First-principles data

We ran r²SCAN on AgSi23O48 (space group P1) and found that its shear modulus of elasticity is 37 GPa and its elastic modulus (E) is 83 GPa.